{"compound": "zinc-blende gallium phosphide", "space_group": "F-43m", "system": "H–Si complex (Hᵢ–Si_Ga), charge 0, C3v symmetry, local vibrational mode: the highest of 4, mainly a stretch of Si-H", "method": "r²SCAN", "harmonic wavenumber [cm-1]": 1827, "harmonic wavenumber (64-site cell, one k-point) [cm-1]": 1857, "harmonic wavenumber (D in place of the defect's H) [cm-1]": 1309, "harmonic wavenumber (³⁰Si in place of ²⁸Si at the defect's Si) [cm-1]": 1826}
{"compound": "α-alumina", "space_group": "R-3c", "system": "Ge–C complex (GeAl–CAl), charge 0, C3 symmetry, local vibrational mode: the only one", "method": "PBEsol at r²SCAN's lattice", "remark": "its lab check passed, but had no case like this", "harmonic wavenumber [cm-1]": 943}
{"compound": "α-cristobalite SiO2(101) with 4.9 single silanols per nm²", "system": "band of the bend of CH bonded to two C and Hf (mixed with the C-C stretch of CH bonded to two C and Hf; the 2nd highest in wavenumber of 5 such; 4 modes per cell) at the reacting site after the step O-H* + Hf(MeCp)2Me(OMe) → O-Hf(MeCp)2(OMe)* + CH4, 1.6 nm² cell", "method": "r²SCAN+rVV10", "remark": "such values missed their lab check in r2SCAN+rVV10; the product may have lower forms", "harmonic wavenumber (intensity-weighted mean) [cm-1]": 1062, "harmonic wavenumber with D in place of H [cm-1]": 806}
{"compound": "mixed adlayer of H₂S, SH and H on sphalerite-structure ZnS(110), formed by adsorbing one molecule per top-layer Zn and dissociating a third of the molecules", "system": "band of the wag of SH2 bonded to Zn (the highest in wavenumber of 3 such; one mode per cell) at the reacting site after the step S-H* + MoO2Cl2 → S-MoO2Cl* + HCl, 1.2 nm² cell", "method": "rev-vdW-DF2", "remark": "the product may have lower forms", "harmonic wavenumber [cm-1]": 611}
{"compound": "zinc-blende indium phosphide", "space_group": "F-43m", "system": "P–N complex (PIn–NP), charge 0, C3v symmetry, local vibrational mode: the highest of 7 found about its light atoms, 2-fold degenerate", "method": "HSE06 at r²SCAN's lattice", "remark": "further local modes may be missing", "harmonic wavenumber (64-site cell, one k-point) [cm-1]": 589}
{"compound": "bixbyite yttrium oxide", "system": "Si–F complex (SiY–FO), charge +2, C1 symmetry, local vibrational mode: the highest of 4, mainly a stretch of O-Si", "method": "HSE06 at r²SCAN's lattice", "remark": "its lab check passed, but had no case like this", "harmonic wavenumber [cm-1]": 798}
{"compound": "amorphous InGaZnO4 with 6.9 OH per nm²", "system": "band of the bend of OH bonded to Ga (one mode per cell) at the reacting site before the step O-SnMe3* + H2O → O-SnMe2(OH)* + CH4 (earlier: SnMe4 binds at O-H and loses Me as CH4), 1.2 nm² cell", "method": "GGA-PBEsol", "remark": "such values missed their lab check in r2SCAN+rVV10; one small patch, and a learned potential made the glass", "harmonic wavenumber [cm-1]": 804}
{"compound": "monoclinic zirconia", "system": "N on the O site (NO), charge +2, at a 3-fold site of O, C1 symmetry, local vibrational mode: the only one, mainly a stretch of O-N", "method": "r²SCAN", "remark": "its lab check passed, but had no case like this", "harmonic wavenumber [cm-1]": 997, "harmonic wavenumber (¹⁵N in place of ¹⁴N at the defect's N) [cm-1]": 978, "harmonic wavenumber (¹⁸O in place of ¹⁶O at an O 1.39 Å from the defect's N) [cm-1]": 972}
{"compound": "(0001)-oriented β-Si₃N₄ with 6.0 NH₂ and 6.0 NH surface species per nm²", "system": "band of the twist of NH2 bonded to Hf and Si (mixed with the wag of NH2 bonded to Hf and Si; 2 modes per cell) at the reacting site before the step N-HfCl3* + N2H4 → N-HfCl2(NHNH2)* + HCl (earlier: HfCl4 binds at N-H and loses Cl as HCl), 1.5 nm² cell", "method": "GGA-PBEsol", "remark": "such values missed their lab check in r2SCAN+rVV10", "harmonic wavenumber (intensity-weighted mean) [cm-1]": 946}
{"compound": "4H-SiC(0001) with 1 ML of H atop the surface Si atoms", "system": "gain peak (mostly the Si-H stretch of SiH bonded to three C) in the infrared difference spectrum (after less before, reacting groups only, field normal to the surface, 20 cm-1 line width) of the step Si-H* + Hf(NMe2)4 → Si-Hf(NMe2)3* + HNMe2, 1.0 nm² cell", "method": "r²SCAN+rVV10", "remark": "the product may have lower forms", "harmonic wavenumber [cm-1]": 2150}
{"compound": "otherwise H-covered Si(001)-2×1", "system": "band of the antisymmetric Si-H stretch of SiH3 bonded to Si (mixed with the antisymmetric Si-H stretch of SiH3 bonded to C; one mode per cell) at the reacting site after the step Si2H6(g) → SiH3* + SiH3* (at the two atoms of one dimer (bare Si and bare C)), 2.4 nm² cell", "method": "r²SCAN+rVV10", "remark": "the product may have lower forms", "harmonic wavenumber [cm-1]": 2208, "anharmonic wavenumber (Morse estimate) [cm-1]": 2131, "harmonic wavenumber with D in place of H [cm-1]": 1595}
{"compound": "Si0.5Ge0.5(100)-(2×1), with one H on each dimer atom", "system": "band of the antisymmetric Hf-N stretch of N bonded to two C and Hf (mixed with the rock of CH3 bonded to N; symmetric N-C stretch of CH3 bonded to N; 2 modes per cell) at the reacting site after the step Si-H* + Hf(NMe2)4 → Si-Hf(NMe2)3* + HNMe2, 1.2 nm² cell", "method": "rev-vdW-DF2", "remark": "one random arrangement of the alloy; the product may have lower forms", "harmonic wavenumber (intensity-weighted mean) [cm-1]": 530}
{"compound": "zinc-blende aluminum arsenide", "space_group": "F-43m", "system": "vacancy–Be complex (VAs–BeAl), charge -1, Cs symmetry, local vibrational mode: the 2nd highest of 3", "method": "PBEsol at r²SCAN's lattice", "harmonic wavenumber (64-site cell, one k-point) [cm-1]": 551}
{"compound": "GaN(10-10) with 1 ML NH₂ atop surface Ga and 1 ML H atop surface N (one per site)", "system": "band of the N-H stretch of weakly hydrogen-bonded NH bonded to three Ga (one mode per cell) at the reacting site before the step N-H* + SiMe3(NMe2) → N-SiMe3* + HNMe2, 1.0 nm² cell", "method": "rev-vdW-DF2", "harmonic wavenumber [cm-1]": 3214}
{"compound": "bare monoclinic HfO2(-111)", "system": "band of the C-H stretch of CH3 bonded to N (the higher in wavenumber of 2 such; one mode per cell) at the reacting site after the step SiMe2(NMe2)2 → SiMe2(NMe2)* + NMe2*, 1.3 nm² cell", "method": "rev-vdW-DF2", "remark": "such values missed their lab check in r2SCAN+rVV10; the product may have lower forms", "harmonic wavenumber [cm-1]": 3063}
{"compound": "diamond-cubic Ge", "space_group": "Fd-3m", "system": "Sn on Ge's site next to interstitial Li, at the measured lattice, charge +1, C2v symmetry, local vibrational mode: the 2nd highest of 3", "method": "GGA-PBEsol", "harmonic wavenumber (64-site cell, one k-point) [cm-1]": 356}
{"compound": "bare TiN(100)", "system": "band of the Mo-O stretch of O bonded to Mo and Ti (mixed with the Ti-O stretch of O bonded to Mo and Ti; the lower in wavenumber of 2 such; one mode per cell) at the reacting site after the step MoO2Cl2 → MoO2Cl* + Cl*, 1.2 nm² cell", "method": "r²SCAN+rVV10", "remark": "such values missed their lab check in r2SCAN+rVV10; the product may have lower forms", "harmonic wavenumber [cm-1]": 704}
{"compound": "clean Ru(0001)", "system": "band of the bend of CH bonded to two C and two Ru (the 3rd highest in wavenumber of 3 such; 2 modes per cell) at the reacting site after the step RuCp2 → C10H9Ru* + H* (RuCp2 dissociates at a C-H bond of a ring), 1.0 nm² cell", "method": "r²SCAN+rVV10", "remark": "such values missed their lab check in r2SCAN+rVV10; the product may have lower forms", "harmonic wavenumber (intensity-weighted mean) [cm-1]": 748, "harmonic wavenumber with D in place of H [cm-1]": 555}
{"compound": "zirconium silicate", "space_group": "I4₁/amd", "system": "H–vacancy complex (Hᵢ–V_O), charge +1, Cs symmetry, local vibrational mode: the 2nd highest of 2, a bend or wag of H across its bond to Si, in a phonon gap", "method": "RPBE at r²SCAN's lattice", "remark": "its lab check passed, but had no case like this; the H fills the vacancy", "harmonic wavenumber [cm-1]": 745}
{"compound": "wurtzite aluminum nitride", "space_group": "P6₃mc", "system": "C at an interstitial site (Cᵢ), charge +1, Cs symmetry, local vibrational mode: the only one, mainly a stretch of N-C", "method": "PBEsol at r²SCAN's lattice", "harmonic wavenumber [cm-1]": 1721}
{"compound": "clean Mo(110)", "system": "band of the O-C stretch of CH3 bonded to O (one mode per cell) at the reacting site before the step OMe* → O* + CH3* (earlier: OMe is adsorbed alone), 1.1 nm² cell", "method": "GGA-PBEsol", "remark": "such values missed their lab check in r2SCAN+rVV10", "harmonic wavenumber [cm-1]": 1007}
{"compound": "bare Rh(111)", "system": "band of the symmetric Mo-O stretch of O bonded to Mo and Rh (one mode per cell) at the reacting site before the step MoO2Cl* → MoO2* + Cl* (earlier: MoO2Cl2 dissociates at its bond to Cl), 1.0 nm² cell", "method": "GGA-PBEsol", "remark": "such values missed their lab check in r2SCAN+rVV10", "harmonic wavenumber [cm-1]": 808}
{"compound": "cubic zinc selenide", "system": "N–Cl complex (NSe–ClSe), charge 0, Cs symmetry, local vibrational mode: the highest of 4, mainly a stretch of Zn-N", "method": "r²SCAN", "harmonic wavenumber [cm-1]": 594, "harmonic wavenumber (64-site cell, one k-point) [cm-1]": 596, "harmonic wavenumber (¹⁵N in place of ¹⁴N at the defect's N) [cm-1]": 576}
{"compound": "hexagonal lanthanum oxide", "system": "N–Al complex (NO–AlLa), charge +2, at a 4-fold site of O, C1 symmetry, local vibrational mode: the 3rd highest of 5, mainly a stretch of O-Al", "method": "HSE06 at r²SCAN's lattice", "remark": "its lab check passed, but had no case like this", "harmonic wavenumber [cm-1]": 695}